{"formula": "Mg₂TiSn", "sg": "P4/mmm", "xc": "r2SCAN", "wavelength (dip in reflectance) [nm]": 520, "reflectance (dip in reflectance) [%]": 49}
{"formula": "Ta₂Nb₅Sn", "sg": "I4/mmm", "xc": "r2SCAN", "wavelength (dip in reflectance) [nm]": 400, "reflectance (dip in reflectance) [%]": 47}
{"formula": "YbMg", "sg": "Pm-3m", "xc": "r2SCAN", "wavelength (dip in reflectance) [nm]": 400, "reflectance (dip in reflectance) [%]": 46}
{"formula": "Ho₃Cu₄Sn₄", "sg": "C2/m", "xc": "r2SCAN", "wavelength (dip in reflectance) [nm]": 600, "reflectance (dip in reflectance) [%]": 46}
{"formula": "Y₂AsO", "sg": "Pmmn", "xc": "r2SCAN", "wavelength (dip in reflectance) [nm]": 720, "reflectance (dip in reflectance) [%]": 23}
{"formula": "Ti2NiPd6", "sg": "Fmmm", "xc": "r2SCAN", "wavelength (dip in reflectance) [nm]": 560, "reflectance (dip in reflectance) [%]": 57}
{"formula": "BaFeF₆", "sg": "R-3m", "xc": "r2SCAN+U", "wavelength (dip in reflectance) [nm]": 420, "reflectance (dip in reflectance) [%]": 4}
{"formula": "Y₃Cu₄Al₇", "sg": "C2/m", "xc": "r2SCAN", "wavelength (dip in reflectance) [nm]": 440, "reflectance (dip in reflectance) [%]": 48}
{"formula": "CaPdPtAl₅", "sg": "Imm2", "xc": "r2SCAN", "wavelength (dip in reflectance) [nm]": 570, "reflectance (dip in reflectance) [%]": 55}
{"formula": "Ni3Au2Zn4", "sg": "C2/m", "xc": "r2SCAN", "wavelength (dip in reflectance) [nm]": 460, "reflectance (dip in reflectance) [%]": 47}
{"formula": "RuIrGaSi", "sg": "F-43m", "xc": "r2SCAN", "wavelength (dip in reflectance) [nm]": 540, "reflectance (dip in reflectance) [%]": 42}
{"formula": "Y₃Cu₂Ga₃", "sg": "Cmcm", "xc": "r2SCAN", "wavelength (dip in reflectance) [nm]": 420, "reflectance (dip in reflectance) [%]": 36}
{"formula": "ScPtCuSn", "sg": "F-43m", "xc": "r2SCAN", "wavelength (dip in reflectance) [nm]": 410, "reflectance (dip in reflectance) [%]": 35}
{"formula": "TiCoIrGe", "sg": "I-4m2", "xc": "r2SCAN", "wavelength (dip in reflectance) [nm]": 500, "reflectance (dip in reflectance) [%]": 50}
{"formula": "Y₂RuZn₂", "sg": "Immm", "xc": "r2SCAN", "wavelength (dip in reflectance) [nm]": 500, "reflectance (dip in reflectance) [%]": 46}
{"formula": "Ba₂Zn₃Si", "sg": "Fmmm", "xc": "r2SCAN", "wavelength (dip in reflectance) [nm]": 480, "reflectance (dip in reflectance) [%]": 36}